At the PBE level, GaP (under biaxial strain of -1% in the (001) plane) shows a mean electron effective mass of 0.32 electron masses. Experiment gives GaP (F-43m) an electron mass of 0.254 m_e (n-type, cyclotron mass, B along [100], pulsed-field cyclotron resonance).
At the PBE level, marcasite-type OsP2 (space group Pnnm) shows a mean electron effective mass of 0.82 electron masses.
At the PBE+D4 level, AlBN2 (space group P3m1) (uniaxial strain ∥ [1-100]: -0.75%) (remark: doubtful) shows a mean electron effective mass of 0.50 electron masses.
At the LDA (VWN) level, BeZnS2 (space group P3m1) (uniaxial strain ∥ [0001]: +2%) shows a mean electron effective mass of 0.48 electron masses.
At the LDA level, ZrSiC2 (space group R3m) shows a mean electron effective mass of 0.48 electron masses.
According to PBEsol, CaGeN2 (space group R-3m) has a mean electron effective mass of 0.29 electron masses.
According to PBE, NaInO2 (space group P63/mmc) (on the lattice of CuInO2) has a mean electron effective mass of 0.24 electron masses.
At the PW91 level, InP shows a mean electron effective mass of 0.05 electron masses. In experiments on it, the electron mass is 0.077 m_e (zincblende, 300 K).
According to LDA, ordered Sc0.5Al0.5N (space group P4/mmm) (uniaxial strain ∥ [110]: +1.2%) has a mean electron effective mass of 0.19 electron masses.
According to r2SCAN, rock salt MgSe (uniaxial strain ∥ [110]: -1.5%) (remark: doubtful) has a mean electron effective mass of 0.30 electron masses.
At the LDA level, RbBiS2 (space group R-3m) shows a mean electron effective mass of 0.22 electron masses.
According to PBEsol, delafossite CuAlO2 (space group R-3m) (-0.75% uniaxial strain along [11-20]) has a mean electron effective mass of 0.69 electron masses.